With r2SCAN, we obtain for Lu7Pd2Te2 [Imm2] a density of 10.05 g/cm³, an energy above competing phases of -12 meV/atom, a cohesive energy of 4.79 eV/atom and a states at Fermi level of 0.77 per eV per atom.